| formula | case | theory | remark | log10 uptake-rate selectivity of hydroxylated SiGe over SiOCH at 250 °C | log10 uptake-rate selectivity of hydroxylated SiGe over SiOCH at 350 °C |
|---|---|---|---|---|---|
| Si0.5Ge0.5(100), with OH on each dimer's Si and H on its Ge, on alternate sides of the row versus methylated amorphous SiO2 (a model of SiOCH), with 2.8 Si-CH3 and 1.4 OH per nm² | initial uptake of bis(ethylcyclopentadienyl)ruthenium with no inhibitor, precursor at 10 Pa | transition-state theory on optB88-vdW//r²SCAN+rVV10 (no better than guessing on published processes) | r2SCAN+rVV10 missed its lab check on sticking probabilities; first steps on ideal surfaces, not a film's selectivity; one patch of a glass that a learned potential made; the slab may have a lower form; this approach missed its lab check on selectivity; uptake on SiOCH may be too high; uptake on hydroxylated SiGe may be too high | 1.3 | 0.5 |